1. Bi2In3 (space group #164): PBEsol lowest zone-center optical phonon frequency (negative if imaginary) 41.97 cm⁻¹
2. Ca2AlNbO6 (space group I4/m): HSE06 calculated band gap 5.0 eV
3. Y2Hf2O7 (space group C2/m): PBEsol (remark: without LO-TO splitting) highest phonon wavenumber at q = 0 (without LO–TO splitting) 848 cm⁻¹
4. Hg2SSe (space group Pmn21): r2SCAN ρ_calc 7.667 g/cm^3, average nearest-neighbour interatomic distance 2.591 Å, lattice parameter along the a axis 4.276 Å, lattice parameter b 8.570 Å, c 6.055 Å, ⟨dNN⟩ (Hg site, 4-fold coordination) 2.623 Å
5. Ti3NbCN3 (space group R3m): PET-MAD-S 1.6 (machine-learned potential) lowest zone-center optical phonon frequency (negative if imaginary) 130.0 cm⁻¹
6. 1T-TiTe2 (space group #164), +3% shear strain between [1-100] and [11-20]: SCAN+rVV10 average DOS within approximately ±0.2 eV of the Fermi level 0.432 states/eV per atom, Fermi velocity averaged over the Fermi surface 4.107 10⁵ m/s, energy relative to the unstrained structure 1.736 meV per atom, shearing stress 0.783 GPa
7. W3Si4 (space group #139): PBEsol lowest zone-center optical phonon frequency (negative if imaginary) 128.0 cm⁻¹
8. Al2Ti6N (space group #225): PBEsol V/N 15 Å³ per atom
9. AgYS2 (space group #113): LDA ΔHf -1.5 eV per atom
10. MgPbSe2 (space group #160): B1WC calculated direct gap Eg,dir 2.597 eV
11. InAlNSb (space group P2221): HSE06 (remark: doubtful: it relaxed to a cell whose proportions differ from the given one's by over 8%) ΔHf 0.0 eV per atom
12. NbTl3O4 (space group #44), at 2 GPa: GAM mean electronic dielectric constant ε∞ 5.320, directionally averaged long-wavelength refractive index 2.307